* hexagonal AsIrZr (P-6m2, No. 187): DFT-r2SCAN volume 17 Å3/atom